Simulation summary

an independent-particle absorption spectrum (r2SCAN+rVV10, shifted to G0W0's gap) predicts that aluminum chloride oxide (AlOCl) (Pca2_1) has an Abbe's number of 80.2, a polarization-dependent absorption edge shift of 0.49 eV, a maximum theoretical power conversion efficiency (PCE) of a solar absorber layer 500 nm thick of 0.0 %, an optical absorption coefficient α at 230 nm of 0.00 per μm, a Δn(230 nm) of 0.081 and an index of refraction at 230 nm of 1.63. an independent-particle absorption spectrum (r2SCAN+rVV10, shifted to HSE06's gap) gives K2Sb2B2O7 (P-3m1) (gap: HSE06, wavelength: 589, thickness: 500) an Abbe's number of 20.1. an independent-particle absorption spectrum (r2SCAN, shifted to G0W0's gap) predicts that La2TiO4S (Imm2) (remark: on G0W0's gap) has an Abbe's number of 30.3, an optical absorption coefficient α at 315 nm of 0.00 per μm, a Δn(315 nm) of 0.116 and an index of refraction at 315 nm of 2.25. an independent-particle absorption spectrum (r2SCAN, shifted to HSE06's gap) gives KVMoO6 (Cc) (gap: HSE06, wavelength: 589, thickness: 500) an Abbe's number of 14.4. an independent-particle absorption spectrum (r2SCAN, shifted to HSE06's gap) predicts that thallium(I) hexafluoroarsenate (TlAsF6) (R-3) (gap: HSE06, wavelength: 589, thickness: 500) has an Abbe's number of 49.7.